DFT results

1. Ag2RuO4 (C2/m, #12): r²SCAN magnetic moment per atom 0.00 μ_B/atom
2. AgP4N7 (Pmn2_1, #31): r²SCAN hole effective mass along the a axis 3.3 m0, hole effective mass along the c axis 4.2 m0, hole effective mass along b 6.0 m0
3. Ca3La2Ir2 (C2/m): r²SCAN avg. Im ε_inter for λ from 800 to 2500 nm 32
4. BiGeSbO6 (P-31c, #163): r²SCAN average atomic basin volume of bismuth from Bader analysis 17.9 Å3, average atomic basin volume of germanium from Bader analysis 6.1 Å3, average atomic basin volume of antimony from Bader analysis 9.0 Å3, average atomic basin volume of oxygen from Bader analysis 13.6 Å3
5. glaserite-type Rb3Lu(PO4)2: r²SCAN rate of change of the band gap with pressure 109 meV/GPa, calculated slope of Eg versus the natural logarithm of volume -6.13 eV, calculated volume deformation potential of the minimum direct band gap -6.77 eV, B 56.4 GPa
6. Tl3Bi2CrTe6 (C2/m): r²SCAN+rVV10 magnitude of the Cr quadrupole coupling constant 2.27 MHz, Cr NQR frequency ν_NQR (highest line) 1.14 MHz
7. Cr3GeN (P-42_1m, #113): r²SCAN elastic tensor component C11 195 GPa, elastic tensor component C12 83.5 GPa, elastic tensor component C13 83.0 GPa, elastic tensor component C33 255 GPa, elastic tensor component C44 52.9 GPa, elastic tensor component C66 99.1 GPa
8. C20H12N2O4Pb (P-1, #2): r²SCAN+rVV10 Pugh's ratio B/G 2.89, longitudinal wave speed cL 3.04 km/s, shear sound velocity 1.48 km/s, average sound velocity 1.66 km/s, Debye temperature TD 225 K, glass limit of κ_lat 0.69 W/(m K)
9. Ca6Rh5O15 (R32, #155): HSE maximum absolute site-projected moment within Rh spheres 0.59 μB, maximum absolute site-projected moment within O spheres 0.11 μB
10. ScZrAu2Zn2 (P-3m1, #164): r²SCAN 3d orbital population per Zn atom (occupied states) 9.9, mean energy of the filled zinc 3d states measured from the Fermi level -7.45 eV
11. Sr3Al2Si4 (C2/m, #12): r²SCAN B0 55 GPa
12. V4Rh3Ir2 (C2/m, #12): r²SCAN D(EF) 0.78 per eV per atom
13. Sc5RuIn4 (P4/mmm, #123): r²SCAN imaginary part of the interband dielectric function at 3 eV 14, imaginary part of the interband dielectric function at 5 eV 11
14. Sr8Ca (I4/mmm): r²SCAN principal EFG component Vzz at the Ca site 0.07 ×10²¹ V/m², asymmetry parameter η of the Ca EFG tensor 0.00, magnitude of the Ca quadrupole coupling constant 0.066 MHz, Ca NQR frequency ν_NQR (highest line) 0.014 MHz
15. Hf5FeRu4 (P4/mmm, #123): r²SCAN modulus of rigidity 104 GPa, Young's modulus 265 GPa, Poisson's coefficient ν 0.28, mass density 13.5 g/cm3, B 199 GPa, universal elastic anisotropy (AU) 0.38
16. PmDyO2Se (P2_1/m, #11): r²SCAN (remark: 4f levels left out) E above hull 11 meV/atom, mass density 7.15 g/cm3
17. SrGa2Al2 (I4/mmm): r²SCAN optical absorption per unit volume of a small spherical particle in water between 400 and 700 nm 10 μm²/μm³, optical absorption per unit volume of a small spherical particle in water between 700 and 1350 nm 4.1 μm²/μm³
18. Cs2BaThSe4 (P2/m, #10): r²SCAN+rVV10 conduction-band effective mass 0.66 m0
19. NaErWMoO8 (I-4, #82): r²SCAN (remark: 4f levels left out) E above hull 0.0 meV/atom, mass density 6.69 g/cm3, SOC-corrected formation energy -2.685 eV atom⁻¹
20. CuCoS4 (P2/m): r²SCAN magnetic moment per atom 0.19 μ_B/atom
21. BaAuScSe2S (Cmcm, #63): r²SCAN shortest Au–S distance 2.52 Å, shortest Au–Se distance 2.55 Å, shortest Sc–S distance 2.75 Å, shortest Ba–S distance 3.16 Å
22. Sc4Hf3TiN8 (R-3m, #166): r²SCAN avg. Bader charge (Sc) 1.79 e, avg. Bader charge (Hf) 2.18 e, avg. Bader charge (Ti) 1.82 e, avg. Bader charge (N) -1.94 e
23. CsTlGeOSe2 (C2/m): r²SCAN+rVV10 electron mass 2° off the a-axis 0.42 m0, electron effective mass at 2° from the normal to the ab plane 0.76 m0, electron effective mass along the b axis 3.9 m0
24. Mg3Zn5 (Cmmm, #65): r²SCAN volume per atom 16.6 Å3/atom
25. PdCu3Zn (C2/m, #12): r²SCAN plasma frequency 7.35 eV, root mean square (RMS) electron velocity on the Fermi surface 9.30 ×10⁵ m/s, bulk resistivity × electron mean free path 8.64 ×10⁻¹⁶ Ω m², plasma frequency along the direction where it is lowest 6.71 eV, max. plasma freq. 7.66 eV, resistivity scaling figure of merit ρλ for the best axis 8.05 ×10⁻¹⁶ Ω m²
26. BaAg3Sb2 (C2/m, #12): r²SCAN+rVV10 shortest Ag–Sb distance 2.78 Å, shortest Ba–Sb distance 3.53 Å
27. MgTi4Zn5 (P4/mmm, #123): r²SCAN B0 101 GPa
28. ScPtSi2 (Cmcm): r²SCAN spectral reflectance R(λ) at 450 nm 46 %, spectral reflectance R(λ) at 550 nm 46 %, spectral reflectance R(λ) at 633 nm 50 %, spectral reflectance R(λ) at 650 nm 51 %
29. La2Ir4GeSb3 (P-4m2, #115): r²SCAN lightness (L*) 71, CIE a* 2, CIELAB b* -1, metric chroma C*ab 2
30. Ca2NiSi2 (C2/m, #12): r²SCAN elastic tensor component C46 -3.9 GPa
31. BaAg7F12 (Im-3): r²SCAN magnetic moment per atom 0.15 μ_B/atom
32. Cu3AsSe4 (I-42m, #121): r²SCAN principal EFG component Vzz at the As site 0.55 ×10²¹ V/m², asymmetry parameter η of the As EFG tensor 0.00, magnitude of the As quadrupole coupling constant 4.14 MHz, As NQR frequency ν_NQR (highest line) 2.07 MHz, principal EFG component Vzz at the Se site 39.4 ×10²¹ V/m², asymmetry parameter η of the Se EFG tensor 0.09